scandium orthoaluminate (ScAlO3) in R3c, rhombohedral | r2SCAN | magnetization M 0.00 Bohr magnetons per atom
Bi1 Ir1 Se1 in P213, cubic | r²SCAN+rVV10 | magnetization M 0.00 Bohr magnetons per atom